Calculated properties

Formula  Symmetry  Theory  Result  lab value
Ra2BaLaPd4  P2_1/m, no. 11  r2SCAN  ρ_calc 7.83 g cm⁻³; formation energy ΔE_cp relative to the most competing phases 37 meV atom⁻¹; crystal binding energy relative to isolated atoms 3.75 eV/atom; DOS at E_F 0.44 per eV per atom  -
MgVO2  I4_1/amd, no. 141  r2SCAN+U  ρ_calc 4.58 g cm⁻³; formation energy ΔE_cp relative to the most competing phases 9 meV atom⁻¹  -
YScSiS  Cmcm, no. 63  PBEsol  ρ_calc 4.24 g cm⁻³; formation energy ΔE_cp relative to the most competing phases -21 meV atom⁻¹; DOS at E_F 0.52 per eV per atom  -
BaCaGe  Pnma, no. 62  r2SCAN  ρ_calc 4.15 g cm⁻³; formation energy ΔE_cp relative to the most competing phases -37 meV atom⁻¹; crystal binding energy relative to isolated atoms 3.38 eV/atom  -
Hf3Au2C2  R-3m, no. 166  r2SCAN  ρ_calc 14.43 g cm⁻³; formation energy ΔE_cp relative to the most competing phases 29 meV atom⁻¹; crystal binding energy relative to isolated atoms 6.73 eV/atom; DOS at E_F 0.26 per eV per atom  -
BiTi2O4  Cc, no. 9  r2SCAN  ρ_calc 5.63 g cm⁻³; formation energy ΔE_cp relative to the most competing phases 78 meV atom⁻¹; crystal binding energy relative to isolated atoms 6.06 eV/atom; DOS at E_F 0.19 per eV per atom  -
NaCa3Mn6O16  Cm, no. 8  r2SCAN  ρ_calc 4.08 g cm⁻³; formation energy ΔE_cp relative to the most competing phases 26 meV atom⁻¹; crystal binding energy relative to isolated atoms 5.12 eV/atom; DOS at E_F 0.12 per eV per atom  -
Nd3Ni6Si2  Im-3m, no. 229  r2SCAN  ρ_calc 7.96 g cm⁻³; formation energy ΔE_cp relative to the most competing phases 34 meV atom⁻¹; DOS at E_F 0.38 per eV per atom  -
Zn3CoO4  Pmn21  r2SCAN+U  ρ_calc 5.58 g cm⁻³; formation energy ΔE_cp relative to the most competing phases 5 meV atom⁻¹  -
hafnium vanadate  Pmmn, no. 59  r2SCAN+U  ρ_calc 4.33 g cm⁻³; formation energy ΔE_cp relative to the most competing phases 63 meV atom⁻¹  -
ScZrC  Pmmn, no. 59  r2SCAN  ρ_calc 4.71 g cm⁻³; crystal binding energy relative to isolated atoms 6.44 eV/atom; DOS at E_F 0.648 per eV per atom  -
Ga9Ge2SiBiAs5  C2  r2SCAN  ρ_calc 5.40 g cm⁻³; formation energy ΔE_cp relative to the most competing phases 98 meV atom⁻¹; crystal binding energy relative to isolated atoms 3.19 eV/atom; DOS at E_F 0.26 per eV per atom  -
BaLaAlHfO6  F-43m, no. 216  r2SCAN  ρ_calc 7.59 g cm⁻³; formation energy ΔE_cp relative to the most competing phases 100 meV atom⁻¹; crystal binding energy relative to isolated atoms 6.83 eV/atom  -
IrO2  I4/m  r2SCAN  ρ_calc 9.31 g cm⁻³; formation energy ΔE_cp relative to the most competing phases 151 meV atom⁻¹; crystal binding energy relative to isolated atoms 5.07 eV/atom  IrO2 (P42/mnm): density 11.7 g/cm³; IrO2 (tetragonal, P42/mnm): cohesive energy 4.6736 eV per atom (0 K)
YZrCu2As3  R3m, no. 160  r2SCAN  ρ_calc 6.60 g cm⁻³; formation energy ΔE_cp relative to the most competing phases 11 meV atom⁻¹; crystal binding energy relative to isolated atoms 4.66 eV/atom; DOS at E_F 0.15 per eV per atom  -
SrSnAs2  R-3m, no. 166  r2SCAN+rVV10  ρ_calc 5.65 g cm⁻³; formation energy ΔE_cp relative to the most competing phases 172 meV atom⁻¹; crystal binding energy relative to isolated atoms 3.48 eV/atom; DOS at E_F 0.19 per eV per atom  -
Nd3SbTe3  P2_13, no. 198  PBEsol  ρ_calc 7.55 g cm⁻³; formation energy ΔE_cp relative to the most competing phases -5 meV atom⁻¹  -
arsenic(III) selenide  P2_1/m, no. 11  r2SCAN+rVV10  ρ_calc 5.37 g cm⁻³; formation energy ΔE_cp relative to the most competing phases 29 meV atom⁻¹; crystal binding energy relative to isolated atoms 2.95 eV/atom  As2Se3 (amorphous): density 4.6 g/cm³; As2Se3 (phase not stated): cohesive energy 2.93 eV per atom (heats of formation)
LiNiVO4  Imma  r2SCAN  ρ_calc 4.41 g cm⁻³; formation energy ΔE_cp relative to the most competing phases -10 meV atom⁻¹; crystal binding energy relative to isolated atoms 5.38 eV/atom  LiNiVO4 (spinel, Fd-3m): density 4.328 g/cm³ (X-ray density)
W2O3(PO4)2  P4_2/m, no. 84  r2SCAN+rVV10  ρ_calc 4.96 g cm⁻³; formation energy ΔE_cp relative to the most competing phases 28 meV atom⁻¹; crystal binding energy relative to isolated atoms 5.99 eV/atom  -
BeIn7V7O28(SO4)  P1, no. 1  r2SCANh  ρ_calc 4.55 g cm⁻³; formation energy ΔE_cp relative to the most competing phases 37 meV atom⁻¹  -
Mn6SnO8  Fm-3m  r2SCAN  ρ_calc 5.47 g cm⁻³; formation energy ΔE_cp relative to the most competing phases 107 meV atom⁻¹; crystal binding energy relative to isolated atoms 4.86 eV/atom  -
Cu2FeI4  I-4, no. 82  r2SCAN+rVV10  ρ_calc 5.41 g cm⁻³; formation energy ΔE_cp relative to the most competing phases 47 meV atom⁻¹; crystal binding energy relative to isolated atoms 2.94 eV/atom  -
PbAl4O7  C2/c, no. 15  r2SCAN  ρ_calc 4.46 g cm⁻³; formation energy ΔE_cp relative to the most competing phases 32 meV atom⁻¹; crystal binding energy relative to isolated atoms 6.02 eV/atom  -